r2SCAN predicts that SrGe2(213) (I41/amd, #141) has a surface energy γ of 0.58 J/m^2.
r2SCAN predicts that ZrNbN2(10-12) (P63/mmc, #194) has a surface energy γ of 1.56 J/m^2.
r2SCAN gives LaGaGeO5(021) (Pbam, #55) a surface energy γ of 1.03 J/m^2.
r2SCAN gives Hf2Mo3Si(10-12) (P63/mmc, #194) a surface energy γ of 2.61 J/m^2.
r2SCAN+rVV10 predicts that the (210) surface of (BF3)(PF3) (P212121) (remark: perhaps lowered by a distortion) has a surface energy γ of 0.09 J/m^2.
r2SCAN predicts that FeB-type HfB(102) has a surface energy γ of 2.54 J/m^2.
r2SCAN+rVV10 gives YGaH2(111) (Cmcm, #63) a surface energy γ of 1.15 J/m^2.
r2SCAN+rVV10 predicts that a (010)-oriented surface of (NS2)(AsF6) (C2/m, #12) has a surface energy γ of 0.19 J/m^2.
r2SCAN gives SmAcBe2O5(100) (C2, #5) a surface energy γ of 1.19 J/m^2.
r2SCAN+rVV10 predicts that Ir2GeTe(100) (Pmc21, #26) has a surface energy γ of 1.13 J/m^2.
r2SCAN predicts that Ir8Pt8BeSi7(311) (F-43m, #216) has a surface energy γ of 2.37 J/m^2.
r2SCAN gives the (011) surface of HfPo2O6 (Immm) (remark: perhaps lowered by a distortion) a surface energy γ of 0.71 J/m^2.
r2SCAN+rVV10 predicts that SmBi3(221) (Pm-3m, #221) (remark: perhaps lowered by a distortion) has a surface energy γ of 0.56 J/m^2.
r2SCAN predicts that CaMgSi(100) (Pnma, #62) has a surface energy γ of 0.91 J/m^2.
r2SCAN gives FeAl3N4(11-20) (P63mc, #186) a surface energy γ of 2.19 J/m^2.
r2SCAN predicts that Pt6Si5(21-3) (P21/m, #11) has a surface energy γ of 1.58 J/m^2.
r2SCAN gives CaMnB4(041) (Pbam, #55) a surface energy γ of 2.05 J/m^2.
r2SCAN predicts that YTcRu(101) (Imma, #74) has a surface energy γ of 1.82 J/m^2.
r2SCAN predicts that BaPd5Sb4(121) (P4/n, #85) (remark: perhaps lowered by a distortion) has a surface energy γ of 0.55 J/m^2.
r2SCAN+rVV10 predicts that TlGeO3(210) (Pm-3m, #221) (remark: perhaps lowered by a distortion) has a surface energy γ of 0.73 J/m^2.
r2SCAN gives Zr7NbW(12-32) (R3, #146) a surface energy γ of 1.76 J/m^2.
r2SCAN gives the (131) surface of PaTa2B3O12 (Fddd) a surface energy γ of 0.68 J/m^2.
r2SCAN predicts that Y3InAs4(100) (Pm-3m, #221) has a surface energy γ of 0.62 J/m^2.
r2SCAN predicts that SrFe2O4(110) (Cmc21, #36) (remark: may be polar) has a surface energy γ of 1.12 J/m^2.
r2SCAN predicts that the (2-1-11) surface of SrFe4O7 (P312) has a surface energy γ of 1.10 J/m^2.
r2SCAN gives the (100) surface of Th5SnO12 (Pca21) a surface energy γ of 1.93 J/m^2.
r2SCAN gives Mo2AlSi3(10-12) (P3112, #151) a surface energy γ of 2.26 J/m^2.
PBEsol predicts that HfCuSi2(113) (P4/nmm, #129) has a surface energy γ of 1.87 J/m^2.
r2SCAN predicts that the (105) surface of Ti3ON (Imm2) has a surface energy γ of 1.82 J/m^2.
r2SCAN+U gives K2MnV2O7(102) (P-421m, #113) a surface energy γ of 0.42 J/m^2.
r2SCAN predicts that Hf2Zr2Os2PdPtSb4(130) (C2, #5) (remark: may be polar) has a surface energy γ of 1.81 J/m^2.
r2SCAN predicts that Ta2W3Si10(510) (C2/m, #12) has a surface energy γ of 2.36 J/m^2.